Computed values

| Formula | Symmetry | Case | Method | Remark | Energy of formation [eV per atom] |
|---|---|---|---|---|---|
| hexagonal Mo3 Se8 Ta1 | P-6m2 | - | PBE+D3(BJ) | - | -0.70 |
| orthorhombic Co1 Mn1 | Pmmn | - | optB88-vdW | doubtful: it includes the strain energy of another functional's geometry | 0.04 |
| tetragonal Mn1 Si1 Y1 | P4/nmm | - | MACE-MPA-0 (machine-learned potential) | - | -0.61 |
| orthorhombic ordered Hg0.5Cd0.5Se0.25Te0.75 | Pmmm | - | PET-OMat-S (machine-learned potential) | - | -0.15 |
| TaIrTe4 | - | sheet | DFT-PBEsol | - | -0.24 |
| SrCaPb2O6 | Imm2 | - | DFT-PBE | doubtful: it includes the strain energy of another functional's geometry | -1.68 |
| tetragonal Mo1 O5 V1 | P4/n | - | PBE+U | - | -2.20 |
| tetragonal ordered LaGa0.5Al0.5O3 | P4/mbm | - | DFT-PBEsol | - | -3.13 |